DFT results

Ag3Sn in Pmmn (D0a, b < c < a, (010)[100] shear, other stress components relaxed) was studied in DFT (PBEsol), where its Cauchy shear stress at 1.4% shear strain equals 0.47 GPa, its Cauchy shear stress at 3.5% shear strain equals 1.16 GPa, its Cauchy shear stress at 7% shear strain equals 2.19 GPa, its Cauchy shear stress at 8.8% shear strain equals 2.53 GPa, its Cauchy shear stress at 9.6% shear strain equals 2.66 GPa and its Cauchy shear stress at 10.5% shear strain equals 2.72 GPa.

HfC in Fm-3m (in shear on (111) along [11-2], other stresses relaxed) was studied in r2SCAN meta-GGA, where its Cauchy shear stress at 1.4% shear strain equals 2.87 GPa, its Cauchy shear stress at 3.5% shear strain equals 7.24 GPa, its Cauchy shear stress at 7% shear strain equals 14.5 GPa, its Cauchy shear stress at 10.5% shear strain equals 21.6 GPa, its Cauchy shear stress at 14% shear strain equals 28.4 GPa and its Cauchy shear stress at 17.5% shear strain equals 34.6 GPa.

Within RPBE, BN in P6_3mc (wurtzite-type, sheared along [2-1-10] on (0001) with the remaining stresses relaxed to zero) is found to have a Cauchy shear stress at 21% shear strain of 58.6 GPa, a Cauchy shear stress at 24.5% shear strain of 64.5 GPa, a Cauchy shear stress at 28% shear strain of 68.3 GPa and a Cauchy shear stress at 28.9% shear strain of 68.4 GPa.

Within RPBE, InN in P6_3mc (wurtzite-type, sheared along [1-100] on (0001) with the remaining stresses relaxed to zero) is found to have a Cauchy shear stress at 1.4% shear strain of 0.65 GPa, a Cauchy shear stress at 3.5% shear strain of 1.63 GPa, a Cauchy shear stress at 7% shear strain of 3.20 GPa, a Cauchy shear stress at 10.5% shear strain of 4.66 GPa, a Cauchy shear stress at 14% shear strain of 5.98 GPa and a Cauchy shear stress at 17.5% shear strain of 7.12 GPa.

AuSn in P6_3/mmc (NiAs-type, (0001)[1-100] shear, other stress components relaxed) was studied in r2SCAN meta-GGA, where its Cauchy shear stress at 1.4% shear strain equals 0.39 GPa, its Cauchy shear stress at 3.5% shear strain equals 0.94 GPa, its Cauchy shear stress at 7% shear strain equals 1.74 GPa, its Cauchy shear stress at 10.5% shear strain equals 2.44 GPa, its Cauchy shear stress at 12.2% shear strain equals 2.66 GPa and its Cauchy shear stress at 13% shear strain equals 2.69 GPa.

CoAl in Pm-3m (under a constant hydrostatic tension of 2 GPa, in shear on (110) along [001], other stresses relaxed, stress and strain counted from the hydrostatic state) was studied in RPBE, where its Cauchy shear stress at 1.4% shear strain equals 1.83 GPa, its Cauchy shear stress at 3.5% shear strain equals 4.51 GPa, its Cauchy shear stress at 7% shear strain equals 8.69 GPa, its Cauchy shear stress at 10.5% shear strain equals 12.3 GPa, its Cauchy shear stress at 14% shear strain equals 15.2 GPa and its Cauchy shear stress at 17.5% shear strain equals 17.3 GPa.

ZnTe in F-43m (pure shear stress on the (111) plane in the [11-2] direction) was studied in RPBE, where its Cauchy shear stress at 42% shear strain equals 3.30 GPa, its Cauchy shear stress at 45.5% shear strain equals 3.41 GPa, its Cauchy shear stress at 49% shear strain equals 3.49 GPa, its Cauchy shear stress at 50.7% shear strain equals 3.50 GPa and its Cauchy shear stress at 51.6% shear strain equals 3.49 GPa.

Within RPBE, IrAl3 in P6_3/mmc (Na3As-type, (01-10)[2-1-10] shear, other stress components relaxed) is found to have a Cauchy shear stress at 1.4% shear strain of 0.30 GPa, a Cauchy shear stress at 3.5% shear strain of 0.89 GPa, a Cauchy shear stress at 7% shear strain of 2.20 GPa, a Cauchy shear stress at 10.5% shear strain of 3.31 GPa, a Cauchy shear stress at 14% shear strain of 5.01 GPa and a Cauchy shear stress at 17.5% shear strain of 6.77 GPa.